Calculated properties

Formula	Symmetry	Case	Method	d_min(H–W), q = +1 [Å]	off-center displacement of H (charge state +1) [Å]
monoclinic tungsten trioxide (WO₃)	P2₁/c	H_O defect, 4e site, 2-fold W coordination, ⟨d⟩ = 1.91 Å	r²SCAN	1.90	0.13